Computed values

Calculations on rhombohedral KLiTa₂O₆ (#146) with DFT (PBEsol) (remark: doubtful: the cell and its end members may not have kept one structure) yield an E_mix (ref. LiTaO₃ and KTaO₃, both R3c) of 54.39 meV per atom.